Computed values

Compound & Functional & Remark & 0 K thermochemical limit for the reaction [eV] \\
\hline
the gas-phase dissociative electron attachment e⁻ + RhF2(OH) → RhF(OH)⁻ + F & CCSD(T)//ωB97X-D3(BJ) & not checked against measurements & 0.65 \\